Simulation summary

1. the gas-phase ligand exchange MoCp2Cl2 + SiH3N(CH3)2 → Mo(N(CH3)2)Cp2Cl + SiH3Cl: ωB97X-D3(BJ) length of the newly formed Mo–N bond in the first product 2.05 Å, Mayer bond order of the new Mo-N bond in the first product 0.87, partial atomic charge (Hirshfeld) on Mo in product 1 0.55 e, r_Si–Cl (new bond in product 2) 2.05 Å, MBO(Si–Cl) for the new bond in the second product 1.13, net charge on Si in the second product from Hirshfeld population analysis 0.34 e